First-principles data

At the DFT-r2SCAN level, Mg2CoIrGe2 [Ibam] shows an average volume per atom of 16.3 A^3/atom.
At the DFT-r2SCAN level, Sr2Mg2Zn3 [C2/m] shows a 3d orbital population per Zn atom (occupied states) of 10 and a Zn 3d-band center vs. EF (occupied states) of -7.33 eV.
According to DFT-r2SCAN, Ag3Ga [P-6m2] has a NN Ag–Ga separation of 2.79 Å and a shortest Ag–Ag distance of 2.91 Å.
At the DFT-HSE06 level, C15H9BrClN2O3Re [P-1] shows a theoretical band gap of 2.62 eV.
At the DFT-r2SCAN level, Ag3Mg(AsO4)2 [P1] shows a NN As–O separation of 1.66 Å, a NN Mg–O separation of 1.99 Å and a NN Ag–O separation of 2.15 Å.
At the DFT-r2SCAN level, ScAsTe [Pnma] shows an average volume of scandium atoms by Bader partitioning of 11.5 Å3, an average volume of arsenic atoms by Bader partitioning of 23.2 Å3 and an average volume of tellurium atoms by Bader partitioning of 32.8 Å3.
According to DFT-r2SCAN, Sc2HfRh3Si3 [Amm2] has a mean Bader charge on scandium atoms of 1.59 e, a mean Bader charge on hafnium atoms of 1.68 e, a mean Bader charge on rhodium atoms of -1.07 e and a mean Bader charge on silicon atoms of -0.56 e.
According to DFT-r2SCAN, Zr2Sn [P4/nmm] has a mean Bader charge on zirconium atoms of 0.92 e and a mean Bader charge on tin atoms of -1.84 e.